Computed values

r2SCAN predicts that a Zn atom (bonded to 4 O; 2.42 Å from the defect) at an O vacancy holding two H (charge +2; as one H on metal and a hydroxyl; the missing O was bonded to 1 Ga and 3 Zn; nearest metals Zn at 1.8 Å, Zn at 1.9 Å, Zn at 2.7 Å, Ga at 3.1 Å and In at 3.4 Å) in amorphous InGaZnO4 (remark: not checked against measurements; a learned potential made the glass; without the cell's charged background, about 0.2 eV higher per unit of positive charge; with the core hole its sign may differ) has an initial-state Zn 1s binding-energy shift (relative to its element's mean in the defect-free film) of 0.19 eV and an initial-state Zn 1s binding-energy shift (relative to the same atom without the defect) of 0.23 eV.